Mo₂TiGe (311) surface (space group No. 225) / DFT-PBEsol / surface formation energy 1.85 J m⁻²